First-principles data

Compound & Space group & System & Functional & Computed band gap [eV] & experiment \\
\hline
Sn$_2$BiLiO$_6$ & R3, No. 146 & - & DFT (LDA) & 1.9 & - \\
ordered GaSb$_{0.5}$As$_{0.5}$ & P$\bar{4}$m2, No. 115 & 3/3 superlattice & DFT-PBE & 0.0 & GaSb0.5As0.5 (alloy, F-43m): band gap 0.81 eV \\
GeSe & - & sheet & rev-vdW-DF2 & 2.3 & - \\
germanium carbide & - & atomically thin sheet, double layer, 180° relative rotation, C facing a hollow of the other layer & rev-vdW-DF2 & 1.1 & - \\
TlYAuAgO$_4$ & P3m1, No. 156 & 1/1 superlattice & BLYP & 0.0 & - \\
Bi2FeRuO6 & R3 & 1 + 1 superlattice & DFT-PBEsol & 0.0 & - \\
BiSbS$_3$ & - & atomically thin sheet & HSEsol & 1.4 & - \\
ordered Hg$_{0.5}$Zn$_{0.5}$S & P3m1, No. 156 & - & revTPSS & 0.6 & - \\
Pd2SnGe & Pmn21 & - & LAK & 0.0 & - \\
MoSeTe & - & atomically thin sheet, parallel bilayer, Se-on-Te stacking & DFT (LDA) & 0.7 & - \\
Co2NiPdSi3Ge & Pm & 2 + 2 superlattice & DFT (r2SCAN) & 0.0 & - \\
LaTeF & P63mc & - & WC & 1.5 & - \\